Formula  Space group  System  Functional  Remark  Result
CCHC(O)CHCC* → CCHC(O)CHC* + C* on Rh(211)  -  -  harmonic transition-state theory on r2SCAN+rVV10//rev-vdW-DF2  the same calculation in rev-vdW-DF2 missed its lab check on barriers; the slab's lower magnetic state isn't used  log10(k_1/s⁻¹), forward step, T = 200 °C 2.0; log10(k_1/s⁻¹), forward step, T = 300 °C 3.9; log10(k_1/s⁻¹), forward step, T = 400 °C 5.4; log10 of the reverse rate constant in s⁻¹ at 300 °C, per site at unit coverages -2.2
Si-Si bond scission (Si cluster model: SiH2(SiH3)-SiH3, etchant: 2 × HF, solvent: water)  -  3 additional explicit water molecules, 1 M preassociated etchant, direct pathway without adduct formation  PBE0-D3(BJ)/SMD//B3LYP-D4  this method missed its lab check  Gibbs free energy barrier at 25 °C (largest rise from the reactants or any preceding minimum) 126.0 kJ/mol; base-10 logarithm of the per-bond Eyring rate in s⁻¹ at 25 °C and a pre-associated etchant concentration of 1 mol L⁻¹ -9.3
H at an interstitial site in amorphous Ga-Zn oxide (Ga:Zn = 1:2 at. ratio)  -  realization no. 2 of the 156-atom cell, electron chemical potential at the CBM, atomic reference ½H2  HISS  a learned potential made the glass; not checked against measurements; includes a lasting rearrangement of the glass  lowest formation energy over all sites for a hydroxyl next to two trapped electrons at charge -1 0.16 eV
In2O3 (amorphous)  -  O atom (bonded to 4 In; 3.79 Å from the defect) (the higher in coupling of 2 such) at an O vacancy holding two H (charge 0; as two H on metals; the missing O was bonded to 4 In; nearest metals In at 2.0 Å, In at 2.2 Å, In at 2.3 Å, In at 2.6 Å and In at 3.7 Å)  HSE06 on r2SCAN geometries  such values missed their lab check; a learned potential made the glass; the sign means little, as η is near 1  nuclear quadrupole coupling constant C_Q of ¹⁷O -1.66 MHz
4H-SiC  -  beryllium dopant on a carbon site (Be_C), k configuration on the C sublattice, M(q = +4) = 0 μ_B, M(q = +3) = 1 μ_B  hybrid DFT (HSE06)  it has rearranged away from the named sites; an unsure charge correction; such values missed their lab check  emission linewidth at 0 K for electron capture by the +4 charge state 0.34 eV
wurtzite GaN with compensating vacancies on 4.17% of the cation sites and compensating vacancies on 4.17% of the N sites  -  stress-free, Ga46N46 cell, single domain  r2SCAN+rVV10  not checked against measurements  piezoelectric strain constant d33 2.8 pm/V; piezoelectric strain constant d31 -2.1 pm/V; piezoelectric strain constant d15 -3.9 pm/V; effective piezoelectric coefficient d33,f of a clamped film along c 1.74 pm/V
gas-phase reaction P(NCO)3 → P(NCO)2 + NCO  -  -  ωB97M-V//PBE0-D3(BJ)  not checked against measurements  reaction enthalpy for bond cleavage at 298 K 355.1 kJ/mol; G(products) − G(reactants) at 298 K and 1 bar 304 kJ/mol; G(products) − G(reactants) at 500 K and 1 bar 268 kJ/mol; G(products) − G(reactants) at 700 K and 1 bar 231 kJ/mol
alpha-quartz GeO2  -  chromium dopant on a germanium site (Cr_Ge)  DFT (r2SCAN)  -  minimum Cr–O interatomic distance in charge state +2 1.65 Å; distance of the Cr atom from the lattice site, charge +2 0.05 Å; minimum Cr–O interatomic distance in charge state 0 1.76 Å; distance of the Cr atom from the lattice site, charge 0 0.01 Å; minimum Cr–O interatomic distance in charge state -1 1.85 Å; distance of the Cr atom from the lattice site, charge -1 0.17 Å
La on W's site in free-standing monolayer 2H-WSe2  -  -  dielectric-dependent range-separated hybrid r2SCAN  a further charge may be stable  upper end of the range of stable charges 1 e; minimum stable defect charge q_min -2 e
HfCl4 on substrate-free monolayer h-BN  -  adsorbed as the whole molecule, 0.74 per square nanometre  r2SCAN+rVV10  -  shortest nonbonded distance from Cl of the adsorbed species to B of the substrate surface 3.42 Å; largest change in Hf-Cl bond length on adsorption 0.003 Å
β′-ZnAu  -  r²SCAN geometry  r2SCAN with spin–orbit coupling + Boltzmann transport with a constant mean free path  not checked against measurements; the lattice has imaginary phonons at 295 K in one or more functionals  transverse ordinary magnetoresistance Δρ/ρ_0 (three-axis mean, B × mean free path = 100 T·nm) 0.33 %; transverse ordinary magnetoresistance Δρ/ρ_0 (three-axis mean, B × mean free path = 1000 T·nm) 15 %; orbital magnetoresistance with field parallel to current (average of three axes, B times mean free path = 100 T nm) 0.16 %; orbital magnetoresistance with field parallel to current (average of three axes, B times mean free path = 1000 T nm) 6.6 %
reduced-density amorphous InGaZnO4 (ρ = 5.24 g cm⁻³)  -  Zn atom (with a share of the trapped electrons; neighbours O at 1.92 and 1.94 Å; nearest metal Ga at 2.55 Å; 1.4 Å from the defect) at an O vacancy (charge 0; the missing O was bonded to 1 Ga and 2 Zn; nearest metals Zn at 1.4 Å, Zn at 1.6 Å, Ga at 1.6 Å, Zn at 3.5 Å and Ga at 3.6 Å)  LAK ΔSCF on r2SCAN geometries  not checked against measurements; a learned potential made the glass  Zn 2p core-level binding energy shift relative to the Zn average in the defect-free film 0.43 eV
gas-phase reaction SbH2(iBu) → SbH2 + iBu  -  -  a collision-limit estimate on CCSD(T)//PBE0-D3(BJ)  not checked against measurements  upper bound on log10(k∞/s⁻¹) at 200 °C -6.5; upper bound on log10(k∞/s⁻¹) at 300 °C -2.1; upper bound on log10(k∞/s⁻¹) at 400 °C 1.0
WF6 adsorbed on bare GaAs(110)  -  coverage 0.74 per nm², intact  r2SCAN+rVV10  this method missed its lab check  energy of adsorption, negative when adsorption is favorable -0.58 eV
clean tungsten (110) surface  -  reaction HfCl4 → HfCl3* + Cl* at a full inhibitor layer of 1,2-ethanedithiol (bound by ethanedithiol → C2H4* + 2 S* + H2; 2.0 per nm²), less one molecule per cell,, A = 1.48 nm² per cell  optB88-vdW//r2SCAN+rVV10  not checked against measurements; from a constrained structure, not a true saddle; the inhibitors move aside, over an unknown barrier  transition-state energy referenced to the reactants at infinite separation -1.72 eV; ΔE‡ (from the adsorbed state) 0.22 eV; inhibitor-induced shift in transition-state energy (inhibited minus uninhibited surface, each at its best site) 0.73 eV
ZrNbP (zirconium niobium phosphide)  Pnma, orthorhombic  relaxed using the r2SCAN functional, b the shortest axis and c the longest  DFT (PBEsol)  -  areal ballistic conductance for transport normal to the (111) plane 0.395 ×10¹⁵ S/m²
adsorbate-free Ru(0001)  -  Si atom (bonded to H and 3 C) of intact adsorbed SiHMe3, coverage 0.99 × 10¹⁴ cm⁻²  r2SCAN on r2SCAN+rVV10 geometries  at best metastable, as a reacted form is lower  atoms-in-molecules (AIM) charge on Si in the ground state 2.74 e; QTAIM charge of Si in the presence of the core hole, including the hole's charge 1.74 e; number of electrons gained by the adsorbate on core-hole formation from Bader analysis, which overestimates the charge transfer 0.32
gas-phase dissociative electron attachment e⁻ + Si(allyl)(OMe)3 → Si(OMe)3 + allyl⁻  -  -  PBE0-D3(BJ)//ωB97X-D3(BJ)  not checked against measurements  thermochemical threshold E_th(0 K) 2.85 eV
bare TiN(100)  -  surface Ti atom (bonded to H and 5 N; 0.1 Å above the adsorbate-free surface's top heavy atom) beside reacted HF (split into F (on Ti) and H (on Ti)), coverage 0.86 per nm²  r2SCAN+rVV10  other products may be lower  Ti-H bond distance 1.75 Å; shortest Ti–N bond 2.11 Å; d_max(Ti–N) 2.23 Å
gaseous RuCpMe(CO)⁺  -  doublet, cation of: carbonyl(cyclopentadienyl)(methyl)ruthenium  ωB97X-D3(BJ)  -  stockholder (Hirshfeld) charge on Ru 0.53 e; charge on the Cp moiety from Hirshfeld population analysis 0.36 e; methyl ligand charge (Hirshfeld) 0.01 e; net Hirshfeld charge on coordinated CO 0.10 e; Hirshfeld spin population on the Ru atom 0.77; integrated spin density on the cyclopentadienyl moiety (Hirshfeld partitioning) 0.11
bare monoclinic HfO2(-111)  -  ordered monolayer of the phosphonic acid C12H27O3P (R-PO(OH)2 → RPO3H* + H*, R = dodecyl, H* on a surface anion), 2.29 molecules per nm², 1 per cell  rev-vdW-DF2  protons moved, so the layer isn't quite the equation's product  number of gauche torsions along the tails, N_g 0 per cell; average number of bonds anchoring the adsorbate to the surface 3 per molecule; average adsorbate–substrate bond length d(O–Hf) 2.17 Å
an isolated pair of neutral Li and S atoms  -  lowest electronic state found, head-on collision, by centre-of-mass energy  scalar-relativistic CCSD(T)  not checked against measurements  r_min at 1 eV 1.442 Å; r_min at 3 eV 1.341 Å; r_min at 10 eV 1.133 Å; r_min at 30 eV 0.849 Å; r_min at 100 eV 0.585 Å; r_min at 300 eV 0.3985 Å
amorphous Al2O3 with 7.2 OH per nm²  -  Cl atom (bonded to Mo; accepting 2 H bonds from O; one of 4 alike) of intact adsorbed MoOCl4, coverage 0.90 per nm²  r2SCAN on r2SCAN+rVV10 geometries  one small patch, and a learned potential made the glass; the surface is metastable, as it has a lower form  atoms-in-molecules (AIM) charge on Cl in the ground state -0.49 e; initial-state ΔBE(Cl 2p3/2) range across like atoms (max − min) 0.22 eV
monoclinic ZrO2  -  tungsten dopant on a zirconium site (W_Zr)  r2SCAN with HSE06 band edges  spin-orbit coupling matters here, and is left out; less sure for a partly filled d or f shell; a charge may not be stable; the host's gap may be too narrow  acceptor ionization energy (0/1-) 4.92 eV; (0/1-) thermodynamic transition level below the conduction band edge 0.29 eV; (1-/2-) thermodynamic transition level above the valence band edge 5.15 eV; (1-/2-) thermodynamic transition level below the conduction band edge 0.05 eV